Calculated properties

Compound; Symmetry; Case; Functional; Remark; Result
MgZn7Se8; F-43m; Zn-on-Se antisite defect, Wyckoff 16e, x = 0.63, y = 0.63, z = 0.63; r²SCAN with HSE06 band edges; -; "zero phonon line (hole capture at charge +1) 1.33 eV; relaxation energy (hole capture at charge +1) 0.50 eV; mean phonon energy (hole capture at charge +1) 18 meV; classical barrier to nonradiative capture (hole capture at charge +1) 0.34 eV; emission peak if radiative (hole capture at charge +1) 0.83 eV; emission width at 300 K (hole capture at charge +1) 0.39 eV"
anti-Ruddlesden-Popper Ca4Sb2O; I4/mmm; Ca-site Li, 4c site at fractional coordinates (0, 0.5, 0), growth optimized for forming this defect; r²SCAN+rVV10 with HSE06 band edges; -; "formation energy with Fermi level at valence band top (charge 0) 0.82 eV; formation energy with Fermi level at valence band top (charge -1) 0.83 eV"
Ba2ZrTaO6; Fm-3m; (110) surface, outermost layer a half-occupied layer of O, subsurface Ba2ZrTaO2; r²SCAN; -; surface energy 1.49 J/m2
InAlN2; Pna2_1; vacancy on the In sublattice, at the chemical potentials of the host's decomposition phases; r²SCAN with HSE06 band edges; -; "formation energy with Fermi level at valence band top (charge +3) 3.69 eV; formation energy with Fermi level at valence band top (charge +2) 4.80 eV; formation energy with Fermi level at valence band top (charge 0) 6.09 eV; formation energy with Fermi level at valence band top (charge -1) 7.79 eV; formation energy with Fermi level at valence band top (charge -2) 9.82 eV; formation energy with Fermi level at valence band top (charge -3) 12.29 eV"
ZrCuGa; P63/mmc; (10-12) surface, ending in CuGa over 2 Zr; r²SCAN; -; "outer atoms move out from slab middle (Cu) -0.43 Å; outer atoms move out from slab middle (Ga) -0.21 Å"
monoclinic gallium telluride; -; (20-1) surface, outermost layer Te, subsurface Te and Te; r²SCAN+rVV10; -; "cleavage energy 15.8 meV/Å²; tensile surface stress averaged over directions 0.1 N/m"
GeNb3Te6; Pnma; -; r²SCAN+rVV10; -; "layer strain when freed 0.0 %; layer spacing in the crystal 7.07 Å; shortest contact between layers 3.86 Å"
RbVBr3; P63cm; (10-10) surface, ending in half a plane of Br over RbVBr, from the bulk band edges; HSE06; -; electron affinity 2.06 eV
SrSiN2; P21/c; N vacancy, site 4e at 0.29 0.09 0.92; r²SCAN with HSE06 band edges; -; emission width at 300 K (hole capture at charge 0) 0.66 eV
Sn2Se3S; P-1; (-111) surface, outermost layer 2 Se, subsurface 2 Sn, from the bulk band edges; HSE06; -; ionization potential 6.49 eV
Li3TaO4 (lithium orthotantalate); Pmn2_1; (110) surface, outermost layer Li, subsurface O and Li; r²SCAN; -; "empty surface states below conduction bottom 0.18 eV; tensile surface stress averaged over directions -0.3 N/m"
Ca7NbSi2N9; P2_1/m; (010) surface, outermost layer Ca, subsurface 2 Ca; r²SCAN; -; outer atoms move out from slab middle (Ca) -0.27 Å
HgZnTe2; I-42d; -; r²SCAN+rVV10; -; volume 31.1 Å³/atom
GaN (gallium nitride); -; complex of Ga-site Ca and N-site S; HSE06; -; "binding energy (positive if they attract) (Ca_Ga(0) + S_N(+1) → Ca_Ga–S_N(+1)) 0.25 eV; binding energy (positive if they attract) (Ca_Ga(-1) + S_N(+1) → Ca_Ga–S_N(0)) 0.46 eV"
ζ-Mn2N; Pbcn; dilute Ni solute; r²SCAN; it replaces Mn; "heat of solution at saturation 1.33 eV; change of volume -2.8 Å³ per solute atom"
Mg0.114Cd0.886Se; P6_3mc; disordered solid solution; HSE06; -; "calculated band gap with spin-orbit coupling 1.68 eV; calculated gap bowing 0.29 eV"
Y10RhAl3; P6_3/mmc; (0001) surface, outermost layer a half-occupied layer of Y, subsurface 3 Y; r²SCAN; -; tensile surface stress averaged over directions 0.5 N/m
ZnBeGe2N4; I-4; vacancy on the N sublattice; r²SCAN with HSE06 band edges; -; "transition level above valence band (+1/0) 2.55 eV; transition level below conduction band (+1/0) 1.28 eV; transition level above valence band (0/-1) 3.21 eV; transition level below conduction band (0/-1) 0.61 eV"
VCoB3; Cmcm; (001) surface, outermost layer VCoB3, subsurface VCoB3; r²SCAN; -; surface energy 3.47 J/m2
Zn8Se7S; F-43m; Se on Zn's site, site 16e at 0.62 0.62 0.62; r²SCAN with HSE06 band edges; further charges may be stable; "zero phonon line (hole capture at charge -2) 1.78 eV; relaxation energy (hole capture at charge -2) 0.62 eV; mean phonon energy (hole capture at charge -2) 15 meV; lower bound on the Huang Rhys factor (hole capture at charge -2) 41.7; classical barrier to nonradiative capture (hole capture at charge -2) 0.55 eV; emission peak if radiative (hole capture at charge -2) 1.16 eV"
Sr2CaMoO6; P2_1/c; Sr-site Li; DD-RSH-CAM; -; "transition level above valence band (+1/0) 2.13 eV; transition level below conduction band (+1/0) 2.84 eV; transition level above valence band (0/-1) 2.18 eV; transition level below conduction band (0/-1) 2.79 eV"
MnAt2; P-3m1; -; r²SCAN+rVV10; -; "layer electron affinity 3.34 eV; layer thickness between outermost nuclei 3.46 Å; layer strain when freed 0.0 %; layer spacing in the crystal 7.01 Å; shortest contact between layers 4.31 Å"
PbCl2-type calcium fluoride; -; neutral vacancy on the F sublattice, Wyckoff position 4c at (0.48, 0.25, 0.84), F-rich limit; r²SCAN; -; "unrelaxed formation energy 7.03 eV; change of net moment 1 μB"
ε-silver vanadium oxide; -; vacancy on the vanadium sublattice, Wyck. 4i, x/a = 0.15, y/b = 0, z/c = 0.15; r²SCAN with HSE06 band edges; -; "unpaired electrons (charge +1) 0.00; unpaired electrons (charge -1) 2"